DFT results

SnAuLa in F-43m was studied in r2SCAN shifted to the HSE06 gap, where its direct absorption at 589 nm equals 70 per μm and its efficiency of an ideal solar cell 0.5 μm thick by direct absorption equals 4.2 %.